{"compound": "additional B atom in a-Ta36Si14N50", "system": "in one cell, at the most stable site, with nearby atoms N 1.44, N 1.52, N 1.53, Si 2.19, Ta 2.58, Ta 2.71, Ta 2.95 Å away", "method": "r2SCAN meta-GGA", "remark": "a learned potential made the glass", "wavenumber of the lowest of three localised boron modes in a rigid host [cm^-1]": 437, "median of the three boron vibration frequencies in the frozen-host approximation [cm^-1]": 852, "wavenumber of the highest of three localised boron modes in a rigid host [cm^-1]": 999}
{"compound": "transition state for diffusion of B into the Si-terminated C49-TiSi2(021) surface", "system": "axes a < c < b, 1.2 B atoms/nm², between its most stable site on the surface and that up to 2.37 Å deep", "method": "rev-vdW-DF2", "remark": "the real surface would probably be partly covered by its own adatoms; the saddle leads to a state with a displaced host atom", "smaller of the two boron normal-mode frequencies transverse to the reaction path with the host immobilized [cm^-1]": 425, "B local vibrational mode (LVM) frequency, higher of two normal to the migration path, host frozen [cm^-1]": 475}
{"compound": "transition state for diffusion of B into the TiN(100) surface", "system": "1.4 boron atoms nm⁻², on the path linking the energetically preferred surface and subsurface (to 2.15 Å depth) positions", "method": "rev-vdW-DF2", "remark": "magnetic, but relaxed without spin; the highest saddle may be that of a move along the surface; the saddle leads to a state with a displaced host atom", "smaller of the two boron normal-mode frequencies transverse to the reaction path with the host immobilized [cm^-1]": 728, "B local vibrational mode (LVM) frequency, higher of two normal to the migration path, host frozen [cm^-1]": 769}
{"compound": "additional B atom in a-Ti37Al27C36", "system": "in one cell, at the highest saddle of the easiest endless path, with nearby atoms Al 2.01, Al 2.03, Al 2.20, Al 2.29, Ti 2.29 Å away", "method": "r2SCAN meta-GGA", "remark": "a learned potential made the glass; no mode is imaginary here, as the unstable one also moves the host", "wavenumber of the lowest of three localised boron modes in a rigid host [cm^-1]": 183, "median of the three boron vibration frequencies in the frozen-host approximation [cm^-1]": 475, "wavenumber of the highest of three localised boron modes in a rigid host [cm^-1]": 777}
{"compound": "transition state for diffusion of B into the Si-terminated MnP-type RhSi(011) surface", "system": "b<a<c, 1.3 B/nm², connecting the ground-state surface site and the ground-state site at depth ≤ 2.15 Å", "method": "rev-vdW-DF2", "smaller of the two boron normal-mode frequencies transverse to the reaction path with the host immobilized [cm^-1]": 564, "B local vibrational mode (LVM) frequency, higher of two normal to the migration path, host frozen [cm^-1]": 657}
{"compound": "transition state for diffusion of B into the Al-terminated γ-TiAl(110) surface", "system": "indices of the four-atom cell, 1.5 B atoms/nm², between its most stable site up to 2.15 Å deep and that 2.15 to 5 Å deep", "method": "rev-vdW-DF2", "remark": "a whole plane shifted sideways, so it may depend on the slab's size", "smaller of the two boron normal-mode frequencies transverse to the reaction path with the host immobilized [cm^-1]": 448, "B local vibrational mode (LVM) frequency, higher of two normal to the migration path, host frozen [cm^-1]": 820}